DFT results

BPO4 (boron orthophosphate) (P3_121), external pressure of 15 GPa by PBE0 → calculated band gap 10.64 eV
TiSn2S3Se3 (P3m1) by HSE06 → calculated band gap 0.91 eV
TiTaNb2Co4 (Amm2) by revPBE → calculated band gap 0.00 eV
LiH2OCl (Cmcm) by HSE06 → calculated band gap 7.18 eV
Pb2STe (R3m) by BLYP → calculated band gap 0.72 eV
WReS3Te (P3m1) by PBE+D3(BJ) → calculated band gap 0.00 eV
In2TeS (Fmmm), (010) biaxial strain, ε∥ = +3%, ε⊥ = 0 by PBEsol (remark: doubtful: the gap is so narrow that the bands may be crossed or inverted) → calculated band gap 0.03 eV
W5Co (Cmmm), external pressure of 2.5 GPa by WC → calculated band gap 0.00 eV
karrooite (magnesium dititanate), under biaxial strain of +2% in the (100) plane by PBEsol → calculated band gap 2.84 eV; vs lab value: unstrained MgTi2O5 (pseudobrookite, Cmcm): band gap = 3.4 eV
Sb4Se3SI4 (Pm) by PBE0@PBE → calculated band gap 2.57 eV
PbSnO2 (P4mm) by rev-vdW-DF2 → calculated band gap 0.74 eV
MnRuAs (P-62m), (0001) biaxial strain, ε∥ = +3%, ε⊥ = 0 by LAK → calculated band gap 0.00 eV
Pt5RuGe2Si (Pm) by PBEsol → calculated band gap 0.00 eV
GaScN2 (P-6m2), in the GaAlN2 lattice by PBE → calculated band gap 1.44 eV
Mo5RuAl2 (P-4m2), under biaxial strain of -1.6% in the (110) plane by PBEsol → calculated band gap 0.00 eV
ZrOS (zirconium oxide sulfide) (F-43m) by r2SCAN → calculated band gap 1.52 eV
ZrPtS2Se2 (Pm) by r²SCAN0 → calculated band gap 1.63 eV
GeSc2Se2Te2, atomically thin sheet by PBE (remark: doubtful: the gap is so narrow that the bands may be crossed or inverted) → calculated band gap 0.03 eV
wurtzite MgSe (P63mc) by HSE06@PBE → calculated band gap 3.57 eV; vs lab value: MgSe (zinc blende, F-43m): band gap = 4.05 eV (300 K)
zinc-blende CdSe (F-43m) by GW (G0W0 from PBE) → calculated band gap 1.22 eV; vs lab value: band gap = 1.7 eV (sphalerite, 300 K, direct)
TlAlAs2 (P4/mmm), external pressure of 1.5 GPa by PBE → calculated band gap 0.00 eV
Li2ThN2 (P-3), external pressure of 6 GPa by mBJ → calculated band gap 3.08 eV
MnFePtNi (Pmmm), +3% uniaxial strain along [100], other dimensions held by LDA → calculated band gap 0.00 eV
Ba2AlNbO6 (P4/mmm) by r2SCAN → calculated band gap 0.68 eV